Computed values

formula & space group & case & theory & ¹³C Fermi contact term a [MHz] & dipolar part of the ¹³C hyperfine interaction, (A∥ − A$_{iso}$)/2 [MHz] & spin density integrated over the atom's Voronoi cell [electrons] \\
\hline
4H-SiC & P63mc & Ti on Si's site next to a vacancy of C, 4H polytype, charge -1, spin 1/2, on the hexagonal site of C and the quasi-cubic site of Si, about Cs symmetry, nucleus: C with 4 Si at 1.88 to 1.93 Å, 3.42 Å from the atom with the most spin, mean of 2 alike & PBEsol on HSE06 geometries & 42.7 & 5.54 & 0.064 \\